Simulation summary

BaGe2Se4Sr [P2/m, #10], lattice fixed to that of BaSrSn2Se4 | TASK | electron effective mass: 0.30 m_e
Cd2ZnWO6 [P21/c], +3% shear strain between [001] and [010] | PBEsol (remark: doubtful) | electron effective mass: 0.69 m_e
C6H8N2O3 [C2/c, #15] | HSE06+D3(BJ) | electron effective mass: 2.87 m_e
PtS4Sn [Pma2, #28] | PBEsol | electron effective mass: 0.63 m_e
Bi2O7Si2 [C2/m, #12] | mBJ | electron effective mass: 0.81 m_e
C6H4ClN3 [P-1, #2], under an applied pressure of 1 GPa | r²SCAN+rVV10 | electron effective mass: 3.20 m_e
C2H9N11O8 [C2/c, #15], under an applied pressure of 2 GPa | HSE06+D3(BJ) | electron effective mass: 4.61 m_e
Pb4SSn2Te5 [P3m1, #156] | TASK (remark: doubtful) | electron effective mass: 0.28 m_e